crystal  symmetry  system  theory  result
ordered W₀.₅Mo₀.₅Ru  Pmmm  -  optPBE-vdW  bulk modulus 286 GPa
CaAl2SnO6  R3  -  DFT (PBEsol)  elastic constant C33 252.3 GPa; elastic constant C44 86.04 GPa; Poisson's ratio (Hill average) 0.260; longitudinal speed of sound in a polycrystal 7.707 km/s; transverse speed of sound in a polycrystal 4.389 km/s; elastic Debye temperature 667.5 K
AuGaSTe  Cc  -  DFT (PBEsol)  volume 24.7 Å³/atom
Sn₃CdO₄  Amm2  +2% equibiaxial strain in (001)  PBEsol+D3(BJ)  density of states within about 0.2 eV of the Fermi level 0.054 states/eV per atom
ZnRh₂Hf  Fm3̄m  -  r2SCAN meta-GGA  energy of formation -0.90 eV/atom
Pd₄HfMg₃  P4/mmm  -  HSEsol  volume 16.2 Å³/atom
Al₃InPAs₃  Pmm2  P = 4 GPa  HSE06 hybrid DFT  theoretical band gap 1.86 eV
BiRuTa  F4̄3m  at the lattice parameters of TaRuSb  HSE03  theoretical smallest direct gap 1.827 eV